Simulation summary

Task: estimate the r²SCAN on HSE06 geometries result for the $\mathrm{Ti_{Hf}}$–$\mathrm{C_{O}}$ complex in monoclinic HfO$_{2}$ (charge +1, spin 1/2, on the O site with 3 Hf at a mean 2.08 Å, about C1 symmetry, nucleus: Ti with 1 C at 1.96 Å and 6 O at 1.99 to 2.23 Å, part of the defect, 1.96 Å from the atom with the most spin) (remark: transition-metal guests' couplings missed their lab check; this charge is never the stable one; the orbital term is left out, and may be large; in a test radical the isotropic part was over 25% off the all-electron value).
Answer: axial ⁴⁷Ti hyperfine coupling b (A∥ = a + 2b) 2.52 MHz